## WMo2VTe8 (space group P-6m2), neutral V-on-Te antisite (site 1 of 4), 36-atom cell
r2SCAN+rVV10 results
mean outward shift of the defect site's first shell of neighbours: 0.222 Å
largest shift of a host atom: 0.345 Å